crystal, symmetry, case, functional, hole conductivity effective mass (directional harmonic mean) [mₑ]
WMoS3Se, Cm, -2% biaxial strain in the (100) plane, GFN1-xTB (tight binding), 1.619